Computed values

L1₀-ordered AgAu was studied in DFT (r2SCAN), where its density ρ equals 14.58 g cm⁻³, its cohesive energy Ec equals 3.22 eV atom⁻¹ and its total density of states (TDOS) at EF equals 0.261 per eV per atom.

CsMnCl3 (space group R-3m) was studied in r2SCAN+U+rVV10, where its density ρ equals 3.55 g cm⁻³ and its formation energy ΔEcp relative to the most competing phases equals -21 meV atom⁻¹. Experimentally, it has a density of 3.48 g/cm³ (CsMnCl3 I (rhombohedral, 9-layer), immersion).

Within DFT (r2SCAN), ThPt₂Zn₄ (space group I4/mmm, No. 139) is found to have a density ρ of 12.61 g cm⁻³, a formation energy ΔEcp relative to the most competing phases of 220 meV atom⁻¹, a cohesive energy Ec of 3.82 eV atom⁻¹ and a total density of states (TDOS) at EF of 0.37 per eV per atom.

Th₂C (space group R-3m, No. 166) was studied in DFT (r2SCAN), where its density ρ equals 10.57 g cm⁻³ and its cohesive energy Ec equals 6.76 eV atom⁻¹.

Within r2SCAN+rVV10, InTe₂ (space group Cmcm, No. 63) is found to have a density ρ of 6.65 g cm⁻³, a formation energy ΔEcp relative to the most competing phases of 67 meV atom⁻¹, a cohesive energy Ec of 2.84 eV atom⁻¹ and a total density of states (TDOS) at EF of 0.25 per eV per atom.

Fe₃Zn (space group Cmmm, No. 65) was studied in DFT (r2SCAN), where its density ρ equals 7.93 g cm⁻³, its formation energy ΔEcp relative to the most competing phases equals 10 meV atom⁻¹, its cohesive energy Ec equals 3.87 eV atom⁻¹ and its total density of states (TDOS) at EF equals 0.36 per eV per atom.

Eu₃InO (space group Pm-3m, No. 221) was studied in DFT (r2SCAN), where its density ρ equals 7.69 g cm⁻³, its formation energy ΔEcp relative to the most competing phases equals -37 meV atom⁻¹, its cohesive energy Ec equals 3.91 eV atom⁻¹ and its total density of states (TDOS) at EF equals 1.86 per eV per atom.

Pd4Au4In (space group I4/mmm) was studied in DFT (r2SCAN), where its density ρ equals 14.84 g cm⁻³, its formation energy ΔEcp relative to the most competing phases equals 19 meV atom⁻¹, its cohesive energy Ec equals 3.87 eV atom⁻¹ and its total density of states (TDOS) at EF equals 0.36 per eV per atom.